First-principles data

| formula | space group | case | theory | electron affinity [eV] |
|---|---|---|---|---|
| (100)-oriented ordered Ba0.25Sr0.75O surface | Pm-3m | BaSrO2 termination above Sr2O2, from the bulk band edges | hybrid DFT (HSE06) | -0.54 |
| Cu2HgSiTe3Se | Cm | (010) surface, ending in CuTe over HgSiTeSe, from the bulk band edges | r²SCAN+rVV10 | 4.92 |
| (11-21)-oriented apatite-type Ba2La3Si3O12F surface | - | F (out of LaOF) termination above half a plane of Ba2La4, O, O, 2 O, O, LaO (out of LaOF) and SiO2, from the bulk band edges | hybrid DFT (HSE06) | -0.62 |
| (001)-oriented Sn5O2(PO4)2 surface | P-1 | O termination above O and P, from the bulk band edges | hybrid DFT (HSE06) | 2.57 |